Computed values

According to PBEsol on HSE06 geometries, antisite Al on the N sublattice in w-aluminum nitride (charge +3, spin 1/2, about C1 symmetry, nucleus: N with 4 Al at 1.81 to 1.89 Å, 3.07 Å from the atom with the most spin) (remark: this charge is never the stable one) has an isotropic ¹⁴N hyperfine coupling a of 13.7 MHz, an axial ¹⁴N hyperfine coupling b (A∥ = a + 2b) of 2.99 MHz, a quadrupole coupling eQVzz/h of ¹⁴N of 0.46 MHz and a net spin on the atom (in its Voronoi cell) of 0.063 electrons.
At the r2SCAN on HSE06 geometries level, a vacancy–Mg defect pair (V_N–Mg_Si) in β-silicon nitride (space group No. 176) (charge 0, spin 1/2, on the N site with 3 Si at a mean 1.73 Å, about Cs symmetry, nucleus: N with 3 Si at 1.69 to 1.75 Å, 1.69 Å from the atom with the most spin) (remark: this charge is never the stable one; in a test radical the isotropic part was over 25% off the all-electron value) shows an isotropic ¹⁴N hyperfine coupling a of 19.5 MHz and an axial ¹⁴N hyperfine coupling b (A∥ = a + 2b) of 3.47 MHz.
At the r2SCAN on HSE06 geometries level, a Ga-site vacancy in wurtzite gallium nitride (space group No. 186) (charge -2, spin 1/2, about Cs symmetry, nucleus: N with 3 Ga at 1.84 to 1.85 Å, 3.53 Å from the atom with the most spin, mean of 3 alike) (remark: in a test radical the isotropic part was over 25% off the all-electron value) shows an isotropic ¹⁴N hyperfine coupling a of 3.39 MHz and an axial ¹⁴N hyperfine coupling b (A∥ = a + 2b) of 1.81 MHz.